Calculations on the gas-phase dissociative electron attachment e⁻ + iPrOH → CH3CHOH⁻ + CH3 (parent molecule: isopropanol) with B2GP-PLYP-D3(BJ)//ωB97X-D3(BJ) (remark: not checked against measurements) yield a thermochemical threshold at 0 K of 3.93 eV.
With optB88-vdW//r²SCAN+rVV10, we obtain for C6H6 adsorbed on amorphous Al2O3 with 7.2 OH per nm² (1.11 nm² cell) (remark: not checked against measurements; includes a surface proton's move; one patch of a glass that a learned potential made; the slab has a lower form) an E_ads of the molecule (negative = bound) of -0.76 eV.
With HSE06 (partly with r²SCAN force constants) + T-matrix and Boltzmann transport, we obtain for Al-site Si (SiAl) in zinc-blende AlAs in F-43m, #216 (charge +1, no free-carrier scattering, 1e20 defects/cm³) (remark: the same calculation in r2SCAN missed its lab check on dopants that give free carriers; the defect's scattering is probably a little low) an average phonon-defect scattering rate at 0.5 THz due to force-constant changes only of 0.0019 ns⁻¹, an average phonon-defect scattering rate at 1 THz due to force-constant changes only of 0.034 ns⁻¹, an average phonon-defect scattering rate at 1.5 THz due to force-constant changes only of 0.23 ns⁻¹, an average phonon-defect scattering rate at 2 THz due to force-constant changes only of 1.4 ns⁻¹, an average phonon-defect scattering rate at 3 THz due to force-constant changes only of 18 ns⁻¹ and an average phonon-defect scattering rate at 4 THz due to force-constant changes only of 22 ns⁻¹.
Calculations on the reaction Si-C + HF → Si-F + H-C of one molecule with one Si-C bond in amorphous silicon oxycarbide with 9% C and no H (modelled as Si42C10O64) (at one 2.05 Å bond picked for a low transition state, with the attacked Si bonded to 2 O and 2 C, and the leaving C to 4 Si at angles of 100°, 101° and 113° to the bond) with r²SCAN+rVV10 (remark: the glass is a bond-switching model) yield a zero-point energy correction to the pre-reaction complex energy (relative to the free gas and the empty glass) of 0.07 eV, a ZPE(TS) − ZPE(free gas) − ZPE(empty glass) of 0.02 eV and a reaction-energy zero-point correction ΔZPE (free gas and pristine glass as reference) of 0.14 eV.
With r²SCAN+SOC + Boltzmann transport with a constant mean free path, we obtain for LaIr2Si2 in P4/nmm (r2SCAN structure) (remark: not checked against measurements) a transverse ordinary magnetoresistance Δρ/ρ_0 (three-axis mean, B × mean free path = 100 T·nm) of 0.92 %, a transverse ordinary magnetoresistance Δρ/ρ_0 (three-axis mean, B × mean free path = 1000 T·nm) of 27 %, an orbital contribution to the longitudinal magnetoresistance at Bλ = 100 T nm, averaged over x, y and z of 0.14 % and an orbital contribution to the longitudinal magnetoresistance at Bλ = 1000 T nm, averaged over x, y and z of 2.7 %.
With transition-state theory on HSE06-D3(BJ)//r²SCAN+rVV10, we obtain for HfCl4 adsorbed on a full inhibitor layer of acetic acid (bound by AcOH + OH* → C2H3O2* + H2O; 4.1 per nm²), less one molecule per cell, on amorphous TiO2 with 4.1 OH/nm² (1.46 nm² cell, gas at 10 Pa) (remark: not checked against measurements; one patch of a glass that a learned potential made; with estimated vibrations) a log10 θ_eq of the intact molecule at 250 °C, neglecting reactions of -0.4.
With PBEsol ΔSCF on r²SCAN+rVV10 geometries, we obtain for a surface Si atom (bonded to H and 2 Si, and to Si of the adsorbate; 0.1 Å above the adsorbate-free surface's top heavy atom; one of 2 alike) beside reacted SiH2 (inserted into a surface Si-Si bond) on Si(100)-(2×1):H with H–Si–Si–H dimers (coverage 0.85 per nm²) (remark: its lab check passed, but had no case like this; other products may be lower) a binding energy E_b of the silicon 2p3/2 level with respect to the vacuum level of the surface without adsorbates (calibrated to one measured line) of 104.22 eV and a binding energy offset of the silicon 2p3/2 photoemission peak from the substrate's own peak of 0.22 eV.
Calculations on the gas-phase dissociation MoO(OEt) → Mo(OEt) + O with CCSD(T)//ωB97X-D3(BJ) (remark: not checked against measurements; some of this molecule's thresholds have a large triples correction) yield a bond dissociation energy (BDE) at 0 K of 6.90 eV.
Calculations on an O atom (bonded to 2 Ga and 1 Zn; 3.79 Å from the defect) at interstitial H (charge -1; as H on metal; nearest metals Zn at 1.6 Å, In at 2.0 Å, In at 3.3 Å, Ga at 3.4 Å and In at 3.6 Å) in amorphous In-Ga-Zn oxide (In:Ga:Zn = 2:2:1) with DFT-r2SCAN (remark: not checked against measurements; a learned potential made the glass; usually not the lowest form at this charge; includes a lasting rearrangement of the glass; without the cell's charged background, about 0.2 eV higher per unit of positive charge; with the core hole its sign may differ) yield an initial-state O 1s core-level binding energy shift relative to the O average in the defect-free film of -0.02 eV and a ΔE_B(O 1s, initial state) with respect to the same site in the defect-free cell of -0.14 eV.
Calculations on chlorine incorporated in place of oxygen in the amorphous InGaZnO4 network (at an O site originally bonded to Ga at 1.82 Å, In at 2.10 Å, In at 2.11 Å, Fermi level at the conduction band minimum, against ½Cl2 and ½O2) with DFT-HSE06 (remark: a learned potential made the glass; not checked against measurements; one site in one model) yield a charged-state formation energy (q = +1) of 1.17 eV and a charged-state formation energy (q = -1) of 2.72 eV.
With ωB97M-V/SMD//B3LYP-D4, we obtain for the aqueous-phase hydrolysis of the Si-N linkage by water in the Si(NH2)3-N(CH3)SiH3 cluster representing SiCN (3 further explicit waters, in pure water, associative path) (remark: this method missed its lab check; the change with temperature is unreliable; probably overstates the barrier, as another protonated group would leave first; ωB97M-V's Si-N barriers are far below those from measured etch rates) an effective activation Gibbs energy at 80 °C (maximum rise above the lowest preceding minimum, reactants and off-path minima included) of 93.3 kJ/mol, a log10 of the Eyring rate constant per bond (s⁻¹) in pure water at 80 °C of -0.9, an effective activation Gibbs energy at 160 °C (maximum rise above the lowest preceding minimum, reactants and off-path minima included) of 107.8 kJ/mol and a log10 of the Eyring rate constant per bond (s⁻¹) in pure water at 160 °C of 0.0.
Calculations on F trapped at a vacancy of N in Ta2N in P-31m (the lowest of the inequivalent N sites, F next to 4 Ta and 2 N, including the vacancy's formation, F taken from HF with release of H2, removed N referred to the pure element) with r²SCAN+rVV10 on rescaled r²SCAN geometries (remark: not checked against measurements) yield a solution energy without ZPE correction of 4.92 eV and a solution energy including r2SCAN zero-point energy of 4.89 eV.